{"formula": "adsorbate-free (111) surface of CoSi2 with Si/Co/Si as its top three atomic layers", "case": "surface Si atom (bonded to 3 Co and 2 Si, and to N of the adsorbate; level with the adsorbate-free surface's top heavy atom) beside reacted SiH(NMe2)3 (split into C6H18N3Si (on Co and Si) and H (on Co)), surface coverage 0.91 nm⁻²", "xc": "r2SCAN+rVV10", "remark": "other products may be lower", "smallest bond length d(Si–Co) [Å]": 2.26, "longest Si–Co bond length [Å]": 2.29, "min. Si-Si bond distance [Å]": 2.59, "longest Si–Si bond length [Å]": 2.61, "Si–N(ads) bond length [Å]": 2.01}